Calculated properties

When the reaction Mo((CH3)3CN)2(N(CH3)2)2* → Mo((CH3)3CN)(N(CH3)2)2* + (CH3)3CN* on Mo(110) precovered with 9.1 NH per nm² (surface cell area 1.75 nm²) is calculated with RPBE//rev-vdW-DF2 (remark: the layer rearranges into a higher form than its reference, and a lower one may exist; it binds differently on the clean surface), the TS energy shift, covered minus clean surface, gas-referenced is 5.67 eV.
When the reaction Ru(EtCp)(dmpd)* → Ru(dmpd)* + (EtCp)* on Ru(0001) precovered with 0.6 dmpd per nm² (1.59 nm² cell, dmpd: 2,4-dimethylpentadienyl) is calculated with rev-vdW-DF2 (remark: this method missed its lab check on clean surfaces' barriers; DFT didn't follow the whole path; the saddle is mainly another motion than the bond's breaking; it binds differently on the clean surface; the clean surface's value is doubtful), the TS energy shift, covered minus clean surface, gas-referenced is 0.53 eV.
When the surface reaction (CH<sub>3</sub>)<sub>3</sub>CN_ad → CH<sub>3</sub>C(CH<sub>2</sub>)(CH<sub>3</sub>)N_ad + H_ad on Si-terminated MoSi<sub>2</sub>(112) (tetragonal phase) in the presence of 7.3 coadsorbed N per nm² (surface cell area 1.24 nm²) is calculated with optB88-vdW//rev-vdW-DF2 (remark: the same calculation in rev-vdW-DF2 missed its lab check on clean surfaces' barriers; the layer has a lower arrangement that the search missed; the surface itself rearranges; may include a further rebuilding of the surface), the TS energy shift, covered minus clean surface, gas-referenced is 0.04 eV.
We ran r2SCAN+rVV10//rev-vdW-DF2 on the reaction Rh(acac)(cod)* → Rh(acac)* + cod* on Rh(111) precovered with 2.5 CH3 per nm² (1.57 nm² cell, acac: acetylacetonate, cod: 1,5-cyclooctadiene) (remark: the same calculation in rev-vdW-DF2 missed its lab check on clean surfaces' barriers; the search may have missed a lower arrangement of the layer; the clean surface's value is doubtful; DFT didn't follow the whole path; the slab's lower magnetic state isn't used) and found that its TS energy shift, covered minus clean surface, gas-referenced is 0.60 eV.
We ran rev-vdW-DF2 on the reaction Ir(EtCp)(cod)* → Ir(cod)* + (EtCp)* on Ir(111) precovered with 3.7 NH per nm² (1.61 nm² cell, cod: 1,5-cyclooctadiene) (remark: this method missed its lab check on clean surfaces' barriers; the search may have missed a lower arrangement of the layer; the saddle is mainly another motion than the bond's breaking; it binds differently on the clean surface; the clean surface's value is doubtful) and found that its TS energy shift, covered minus clean surface, gas-referenced is 0.70 eV.